crystal	case	functional	remark	initial-state O 1s binding-energy shift from the perfect crystal (one atom 3.2 Å from the defect's centre) [eV]	initial-state O 1s binding-energy shift from the perfect crystal (one atom 3.3 Å from the defect's centre) [eV]	initial-state O 1s binding-energy shift from the perfect crystal (one atom 3.5 Å from the defect's centre) [eV]	initial-state O 1s binding-energy shift from the perfect crystal (one atom 3.6 Å from the defect's centre) [eV]	initial-state O 1s binding-energy shift from the perfect crystal (one atom 4.5 Å from the defect's centre) [eV]
monoclinic hafnium(IV) oxide	F incorporated on the O sublattice neighboring F in an interstitial position, 0 charge state, on the oxygen site with 3 hafnium neighbors between 2.04 and 2.14 Å	r²SCAN	such values missed their lab check	-0.09	-0.10	-0.13	0.04	0.19